First-principles data

(110) tetragonal RbIn4I5 surface (I4/m, no. 87), d_slab = 7.7 Å by r2SCAN -> γ_surf 0.09 J m-2